First-principles data

Formula	Symmetry	Method	Result
Pd12Cu3Al	P4/mmm, no. 123	r²SCAN	L* (CIELAB colour) 85; a* (CIELAB colour) 1; b* 3; C* 3
Y5Sb4Te	I4/m, no. 87	r2SCAN+rVV10	enthalpy of formation -1.48 eV atom⁻¹
Rb2Co3Se4	Fmmm, no. 69	r2SCAN+rVV10	energy above the ground-state hull 67 meV per atom; cohesive energy 3.70 eV atom⁻¹; mass density 5.17 g/cm^3
SbO(AsO4)	C2/c	r²SCAN	energy offset between the first and second valence bands 0.10 eV
C7H4AgNO5	P2_1/c, no. 14	r2SCAN+rVV10	nearest-neighbour bond length d(O–H) 1.02 Å; nearest-neighbour bond length d(C–H) 1.08 Å; nearest-neighbour bond length d(O–N) 1.22 Å; nearest-neighbour bond length d(C–O) 1.25 Å; distance between nearest carbon atoms 1.38 Å; nearest-neighbour bond length d(Ag–O) 2.18 Å
SrPt2Sn4	Pnma	r²SCAN	average QTAIM atomic volume of Sr 18.2 Å^3; average QTAIM atomic volume of Pt 25.7 Å^3; average QTAIM atomic volume of Sn 22.7 Å^3
C28H24N6NiO4S4	P-1, no. 2	HSE06	calculated energy gap 1.74 eV
NaTi2N3	Cmcm, no. 63	r2SCAN shifted to the HSE06 gap	RI (long-wavelength limit) 3.13; electronic dielectric constant 9.80; RI at 589 nm 2.90; long-wavelength birefringence 0.633; birefringence at 589 nm 0.879; absorption threshold for vertical transitions at α = 1 μm⁻¹ 0.82 eV
CdIBr2	P-1, no. 2	r2SCAN+rVV10 shifted to the HSE06 gap	calculated onset energy in excess of the band gap Eg 0.04 eV; absorption threshold for vertical transitions at α = 10 μm⁻¹ 4.62 eV; α_direct at λ = 589 nm 1.5 per μm; ideal solar conversion efficiency of a 0.5 micron thick PV cell without phonon-assisted absorption 21.8 %
MnMoN2	P63/mmc	r²SCAN	elastic tensor component C11 512 GPa; elastic tensor component C12 182 GPa; elastic tensor component C13 129 GPa; elastic tensor component C33 451 GPa; elastic tensor component C44 93.8 GPa
Fe3Co4	R-3m, no. 166	r²SCAN	λ at the reflectance dip 520 nm; reflectivity at the dip 52 %
AuInSe2	C2, no. 5	r2SCAN+rVV10	occupation n_5d per Au atom 9.6; band center ε_5d − E_VBM of occupied Au states -2.51 eV; occupation n_5s per In atom 1.1; band center ε_5s − E_VBM of occupied In states -5.49 eV; occupation n_5p per In atom 1.6; occupation n_4p per Se atom 4.5
Cs3As2Cl9	P-3m1, no. 164	r2SCAN+rVV10	mh* (ab plane) 1.9 m_e; hole effective mass along c 0.62 m_e
BeGeCl4	Cmcm, no. 63	r2SCAN+rVV10	average electron effective mass 0.72 m_e
KZn2Ge2	I4/mmm	r²SCAN	Zn NQCC (absolute value) 6.57 MHz; highest Zn NQR frequency 1.97 MHz; principal EFG component Vzz at the Ge site 3.35 ×10²¹ V/m²; germanium electric field gradient (EFG) asymmetry parameter 0.00; Ge NQCC (absolute value) 15.9 MHz; highest Ge NQR frequency 2.64 MHz
C13H22SSi2	P-1	r2SCAN+rVV10	bulk modulus 8 GPa